Within r2SCAN, Zr3GeO8 (I-42m) (at 300 K) is found to have a phonon thermal conductivity (κph) of 4.6 W/m-K, a lattice thermal conductivity without isotope scattering of 4.6 W/m-K, a polycrystalline lattice thermal conductivity (100 nm grain size) of 3.8 W/m-K, a thermal diffusivity of the lattice of 1.7 mm²/s, an isochoric heat capacity per unit volume of 2.77 MJ/(m³ K) and a Cv-weighted anharmonic phonon linewidth as % of frequency of 2.3.

ScAgBa2O4 (No. 123) was studied in r2SCAN, where its average volume per atom equals 18 A^3/atom.